Task: estimate the r2SCAN meta-GGA result for Ge4S2SeTe in Pm (remark: doubtful: it includes the strain energy of another functional's geometry).
Answer: ΔEf -0.1 eV atom⁻¹

Q: What does GGA-PBEsol give for SrCaZr2O6 in P4/mmm?
A: The ΔEf is -3.3 eV atom⁻¹.

Task: estimate the PET-OMat-S (machine-learned potential) result for GaB3N2As2 in R3m.
Answer: ΔEf 0.0 eV atom⁻¹

Q: What does r2SCAN meta-GGA give for PbRu2SnO6 in P4/mmm (remark: doubtful: it includes the strain energy of another functional's geometry)?
A: The ΔEf is -1.0 eV atom⁻¹.